DFT results

## Ag10Au2In3Ga in Pmmm
GGA-PBEsol results
energy of formation: -0.07 eV/atom

## HfTaSe3Te in P3m1
rVV10 results
energy of formation: -0.86 eV/atom

## AgCuCdSiTe4 in I-4
r2SCAN+D3(BJ) results
remark: doubtful: it includes the strain energy of another functional's geometry
energy of formation: -0.19 eV/atom

## Ti3PtS8 in R-3m
rev-vdW-DF2 results
energy of formation: -1.16 eV/atom

## MgCd2SSe2 in P3m1
DFT-LDA results
remark: doubtful: it includes the strain energy of another functional's geometry
energy of formation: -0.77 eV/atom

## CaSnC2O6 in R-3
SevenNet-l3i5 (machine-learned potential) results
energy of formation: -1.81 eV/atom

## ScAuSe2 in R-3m
r²SCAN results
energy of formation: -0.98 eV/atom

## MnSi2 in P4/mmm
r²SCAN results
energy of formation: 0.08 eV/atom

## MgY3Ga2 in P4/mmm
PET-MAD-S 1.6 (machine-learned potential) results
energy of formation: -0.50 eV/atom

## Pd3Cd7 in Im-3m
LAK results
remark: doubtful: it includes the strain energy of another functional's geometry
energy of formation: -0.17 eV/atom

## LaCuTa2O7Cl in P4/mmm
GGA-PBEsol results
energy of formation: -2.59 eV/atom

## ScHfCoZn in P4mm, spins ferromagnetic
GGA-PBEsol results
energy of formation: -0.35 eV/atom

## Ga2SeS in Cm
r2SCAN+D3(BJ) results
energy of formation: -0.67 eV/atom

## Au2HgSiS3Se in Cm
PBEsol+D3(BJ) results
remark: doubtful: it includes the strain energy of another functional's geometry
energy of formation: -0.18 eV/atom

## cubic BaTiO3
MACE-MPA-0 (machine-learned potential) results
energy of formation: -3.22 eV/atom
lab value: BaTiO3 (P4mm): formation enthalpy -1647 kJ/mol (298 K)

## In6Te2S in C2/m
vdW-DF-C09 results
remark: doubtful: it includes the strain energy of another functional's geometry
energy of formation: -0.26 eV/atom